Simulation summary

Task: estimate the rev-vdW-DF2 result for MnMoAs₂Cl₂ (space group #8) (+0.8% biaxial strain in the (001) plane).
Answer: density of states within about 0.2 eV of the Fermi level 0.524 states/eV per atom, spin polarisation near the Fermi level -8.40 %, largest spin moment on one atom 2.463 μB, energy relative to the unstrained cell 0.898 meV/atom and mean in-plane stress, positive in tension 0.718 GPa

Q: What does DFT-PBEsol give for PdGe (palladium monogermanide) (space group #198)?
A: The density of states within about 0.2 eV of the Fermi level is 0.316 states/eV per atom.

Q: What does DFT-PBE give for AlB2-type hafnium diboride (-1.5% uniaxial strain along [0001])?
A: The density of states within about 0.2 eV of the Fermi level is 0.095 states/eV per atom, the energy relative to the unstrained cell is 2.997 meV/atom and the uniaxial stress, positive in tension is -6.170 GPa.

Q: What does DFT-PBE give for MgCuO₂ (space group #166)?
A: The density of states within about 0.2 eV of the Fermi level is 0.795 states/eV per atom, the mean Fermi velocity is 1.337 10⁵ m/s, the spin polarisation near the Fermi level is -99.85 %, the largest spin moment on one atom is 0.595 μB and the energy relative to the Pm structure is -15.24 meV/atom.

Q: What does DFT (LDA) give for AgTe (space group P63mc)?
A: The density of states within about 0.2 eV of the Fermi level is 0.757 states/eV per atom and the mean Fermi velocity is 4.909 10⁵ m/s.

Q: What does DFT-PBEsol give for MnTe (manganese(II) telluride) (space group #194) (-1% uniaxial strain along [11-20]) (remark: not the ground state; doubtful)?
A: The density of states within about 0.2 eV of the Fermi level is 1.008 states/eV per atom, the mean Fermi velocity is 3.367 10⁵ m/s and the spin polarisation near the Fermi level is -34.79 %.

Q: What does r2SCAN+rVV10 give for InB₃N₃P (space group #156)?
A: The density of states within about 0.2 eV of the Fermi level is 0.272 states/eV per atom.

Task: estimate the DFT (LDA) result for BeAg₂SiC₂ (space group #187).
Answer: density of states within about 0.2 eV of the Fermi level 0.276 states/eV per atom